Task: estimate the r²SCAN result for triclinic GaZnBa in P-1.
Answer: Ba 5p orbital occupancy per atom 6.0, DOS-weighted average of E − E$_F$ over occupied Ba 5p states -14.02 eV, Zn 3d orbital occupancy per atom 10, DOS-weighted average of E − E$_F$ over occupied Zn 3d states -7.25 eV, Ga 4s orbital occupancy per atom 1.6 and DOS-weighted average of E − E$_F$ over occupied Ga 4s states -5.86 eV

Task: estimate the r²SCAN result for monoclinic Rh$_2$Ca$_5$ in C2/c.
Answer: Rh 4d orbital occupancy per atom 9.1 and DOS-weighted average of E − E$_F$ over occupied Rh 4d states -1.67 eV

Task: estimate the r²SCAN result for tetragonal IrRuO$_4$ in I4$_1$md.
Answer: incompressibility 282 GPa

Task: estimate the r2SCAN+U result for MgZnNiF6 in P-31c.
Answer: magnitude of the Zn quadrupole coupling constant 4.40 MHz, highest nuclear quadrupole resonance frequency of zinc 1.32 MHz, V$_{zz}$ at the Ni nucleus -0.127 ×10²¹ V/m², asymmetry parameter of the electric field gradient at Ni 0.00, magnitude of the Ni quadrupole coupling constant 0.496 MHz and highest nuclear quadrupole resonance frequency of nickel 0.248 MHz